crystal, space group, system, method, remark, result
"fluorine-modified silicon (100) (starting surface: clean, p(2×2) asymmetric dimers, amount added: 13.5 atoms/nm²)", -, "recoil ejection of F from the surface, kick along the outward normal to the F atom, which has 1 F-Si bond to the surface and is outermost, 1.18 nm² cell at 0 K, one trajectory after a recoil of 7.563 eV", r2SCAN molecular dynamics, -, potential energy change at 6.35 fs 1.33 eV; potential energy change at 13.66 fs 2.95 eV; potential energy change at 22.48 fs 4.21 eV; potential energy change at 33.31 fs 5.17 eV; potential energy change at 46.34 fs 5.86 eV; potential energy change at 61.37 fs 6.18 eV
Ni/Si-terminated NiSi(010) with one Ni atom 1.6 Å below the surface replaced by W, -, axes b < a < c, rev-vdW-DF2, -, height h of W above the top atoms of the bare surface -1.23 angstrom; deviation of the tungsten atom from the regular lattice position 0.49 angstrom; d_min(W–Si) 2.45 angstrom; d_min(W–Ni) 2.58 angstrom; net Bader charge of W 0.18 e; largest host-lattice atomic displacement u_max 0.71 angstrom
rutile TiO2 with 1 Ti replaced by Al and 1 by Ta in a supercell of 8 formula units, -, "lowest arrangement found, (110) film clamped to the lattice of MoO2, space group Cm, the ideal rutile cell's axes a ≤ b", DFT-LDA, not checked against measurements; for one orientation of the dopants, unit-cell edge length a 4.706 angstrom; length of lattice vector b 4.706 angstrom; unit-cell dimension c 2.758 angstrom; formula-unit volume 30.50 Å^3; largest absolute difference between a cell angle and 90° 3.0 deg
bare Co(0001), -, "O atom (in C5O5W; bonded to C, and to Co of the surface; O-C 1.22 Å, O-surface Co 2.09 Å) of reacted W(CO)6 (split into C5O5W (on Co) and CO (on Co)), coverage 1.19 per nm²", r2SCAN+rVV10, other products may be lower, height above the topmost non-hydrogen atom of the adsorbate-free surface 2.1 angstrom
the gas-phase reaction Si(SiH3)(NMe2)3 → Si(NMe2)3 + SiH3, -, -, a collision-limit estimate on PBE0-D3(BJ), not checked against measurements, "upper-bound log10 k(p→∞) at 200 °C, with k in s⁻¹ -15.8; upper-bound log10 k(p→∞) at 300 °C, with k in s⁻¹ -9.8; upper-bound log10 k(p→∞) at 400 °C, with k in s⁻¹ -5.6"
pristine (100) facet of Cu, -, "ordered monolayer of the carboxylic acid C7H6O2 (R-COOH → RCOO* + ½ H2, R = phenyl), 3.94 molecules per nm², 2 per cell", r2SCAN+rVV10 on rev-vdW-DF2 geometries, this kind of calculation missed its lab check; such changes were mostly too negative, change in work function after coating (Δφ) -1.15 eV
gas-phase reaction [SiF2]2 → 2 SiF2, -, -, a collision-limit estimate on ωB97M-V//PBE0-D3(BJ), not checked against measurements; at the collision or kT/h limit, "upper-bound log10 k(p→∞) at 200 °C, with k in s⁻¹ 13.0; upper-bound log10 k(p→∞) at 300 °C, with k in s⁻¹ 13.1"
pristine TiN(100), -, "reaction [C5H7O2]* + Mo(C6H6)2 → [C5H7O2]Mo(C6H6)* + C6H6 at a full inhibitor layer of acetylacetone (enol) (bound by Hacac → C5H7O2* + ½ H2; 3.4 per nm²), 1.78 nm² cell, gas at 10 Pa", transition-state theory on optB88-vdW//r2SCAN+rVV10, not checked against measurements; with estimated vibrations, Arrhenius activation energy for desorption of the gaseous product at 250 °C 0.47 eV; decadic logarithm of the rate constant for release of the gaseous product from the surface in s⁻¹ at 250 °C 11.3
bixbyite In2O3, -, "In-site Gd (GdIn), on the 24d site with 6 O neighbours at a mean 2.19 Å", r2SCAN meta-GGA, -, dNN(Gd–O) at q = 0 2.23 angstrom; displacement of Gd from the lattice site in charge state 0 0.01 angstrom
ZrN, Fm-3m, Cl trapped at a vacancy of Zr, r2SCAN+rVV10 on rescaled r2SCAN geometries, "not checked against measurements; the small cell strains the interstitial, raising its energy", log10 of the vacancy concentration per host atom required to trap 50% of the Cl at 100 °C -49.0; log10 of the vacancy concentration per host atom required to trap 50% of the Cl at 400 °C -27.4; log10 of the vacancy concentration per host atom required to trap 50% of the Cl at 800 °C -17.3
Si2ON2, Cmc21, "Be on Si's site, with the pure elements as reservoirs", rev-vdW-DF2 with HSE06 band edges, an unsure finite-size correction; not checked against measurements, formation energy (EF = Eg/2) 1.38 eV; favoured charge state with the Fermi energy at the middle of the band gap -2 e
polar orthorhombic (Pca21) ZrO2 with Y on 6.25% of the cation sites and compensating vacancies on 1.56% of the O sites, -, "(001) film at -2% biaxial strain, one quasi-random Zr30Y2O63 cell, lowest unconstrained path found for polarization reversal in 32 formula units", r2SCAN+rVV10, not checked against measurements, ΔEsw (switching barrier) 25.5 meV per formula unit
"Al-Ta co-doped m-ZrO2 (P21/c), 6.25 cat% Al and 6.25 cat% Ta", -, "stress-free, one quasi-random Zr28Al2Ta2O64 cell", DFT-LDA, not checked against measurements, relative energy with respect to the ferroelectric Pca2_1 phase -40.4 meV per formula unit
(101) face of alpha-cristobalite SiO2 carrying 4.9 hydroxyls per square nanometre as single silanols, -, "C atom (in C5H7HfO2; bonded to H, 2 C and Hf; one of 5 alike) of the adsorbed product of the step O-Hf(C5H5)(NMe2)(OH)* + H2O → O-Hf(C5H5)(OH)2* + HNMe2 (earlier: HfCp(NMe2)3 binds at O-H and loses NMe2 as HNMe2, then H2O replaces the grafted group's NMe2 with OH, releasing HNMe2), coverage 0.61 per nm²", PBEsol ΔSCF on r2SCAN+rVV10 geometries, "its lab check passed, but had no case like this; the product may have lower forms", C 1s core-electron binding energy (CEBE) from the adsorbate-free substrate's vacuum level on a scale anchored to one measured line 290.54 eV
bare W(110), -, "reaction C6H9* + H2 → hexyne + H* at a full inhibitor layer of 3-hexyne (bound by hexyne → C6H9* + ½ H2; 3.4 per nm²), 1.48 nm² cell", optB88-vdW//r2SCAN+rVV10, r2SCAN+rVV10 missed its lab check on layers' densities and losses; a barrierless path may exist; a higher saddle may lie on the way; the saddle may be that of another motion, reaction barrier from the adsorbed state 0.71 eV; transition-state energy relative to the separated reactants 0.47 eV
the reaction CH2NH2* → CHNH2* + H* on Mo/Si-terminated tetragonal MoSi2(110), -, -, r2SCAN+rVV10//rev-vdW-DF2, the same calculation in rev-vdW-DF2 missed its lab check, "ETS − EIS, with the adsorbed reactant as initial state 0.80 eV"